DFT results

PdAlPaO6 in #149 / r²SCAN / mean atoms-in-molecules (AIM) basin volume for Pd: 10.6 Å³ / mean atoms-in-molecules (AIM) basin volume for Al: 3.2 Å³ / mean atoms-in-molecules (AIM) basin volume for Pa: 15.7 Å³ / mean atoms-in-molecules (AIM) basin volume for O: 12.3 Å³